Computed values

crystal	symmetry	case	theory	remark	work function [eV]	measured
(10-10)-oriented magnesium germanide surface	#189	18.5 Å slab	HSE06 hybrid DFT	-	3.64	-
(001)-oriented iron surface	#225	6.8 Å slab	vdW-DF-C09	-	4.69	Fe (bcc, Im-3m): work function = 4.68 eV (single crystal, (001) face)
(10-10)-oriented Mg3Ir2RhGa3 surface	#189	18.8 Å slab	r2SCAN meta-GGA	-	4.21	-
(10-10)-oriented Sr2Au3Ga6 surface	#189	13.6 Å slab	r2SCAN meta-GGA	-	3.38	-
Hf5TiN5	C2/m	(100) surface, 4.7 Å film	DFT (PBEsol)	-	3.37	-
(100)-oriented NdCuAl3 surface	#107	6.3 Å slab	DFT (PBEsol)	-	3.83	-
(100)-oriented Sc2Pd2Ge surface	#15	8.5 Å slab	r2SCAN+D3(BJ)+SOC	-	3.19	-
(110)-oriented TaWMo2 surface	#123	9.0 Å slab	HSE06 hybrid DFT	-	4.71	-
(111)-oriented RuIr3 surface	#221	11.0 Å slab	DFT (PBEsol)	-	5.48	-
AuCu5	P-62m	(10-10) surface, 15.6 Å film	r2SCAN+SOC	-	4.42	-
(110)-oriented Hf2FeCu surface	#225	6.7 Å slab	HSE06 hybrid DFT	-	4.17	-
Fe4PdNi5	Pmmm	(110) surface, 6.1 Å film	DFT (PBEsol)	-	5.05	-
MnCoNiSe3	-	P_Se (next to 2 Mn and 3 Ni) in a sheet, sublattice concentration 1/18	r2SCAN meta-GGA	doubtful: the cells may be in different spin or electronic states, so their differences needn't come from the stated change	5.20	-
In4Se3S	-	Cl_Se (site 3 of 3) in a sheet, sublattice concentration 1/12	r2SCAN+D3(BJ)	doubtful	4.06	-
(11-20)-oriented VMoN2 surface	#187	5.6 Å slab	HSE12s	-	4.73	-
(10-10)-oriented Ca2Mg3Ag surface	#194	10.5 Å slab	DFT (PBEsol)	-	3.10	-
(010)-oriented TiTaMo3 surface	#42	4.5 Å slab	N12	-	4.29	-
(100)-oriented SrScP surface	#129	16.6 Å slab	r2SCAN meta-GGA	-	3.15	-
(001)-oriented Pt6Ni5P surface	#71	11.5 Å slab	DFT (PBEsol)	-	5.35	-
(10-10)-oriented Ca2Pd6Ge3 surface	#189	6.3 Å slab	r2SCAN meta-GGA	-	3.42	-
LaAl2Ge2	-	(11-20) film, ~8 Å thick, outermost La replaced by Y	DFT (PBEsol)	-	3.92	-
Sc4GeS3	-	(100) film, ~8 Å thick, outermost Sc replaced by Y	HSE06 hybrid DFT	-	2.83	-
(10-10)-oriented EuHgPb surface	#186	17.2 Å slab	HSE06 hybrid DFT	-	4.16	-
TaW2MoP4	P-6m2	(11-20) surface, 8.1 Å film	DFT (PBEsol)	-	4.57	-